r2SCAN run on monoclinic AlPO4 [P21, monoclinic] (remark: signs depend on the cell's orientation) finished: second-harmonic coefficient (d14) = 0.15 pm/V, second-harmonic coefficient (d22) = 0.14 pm/V, second-harmonic coefficient (d16) = -0.10 pm/V, second-harmonic coefficient (d23) = -0.09 pm/V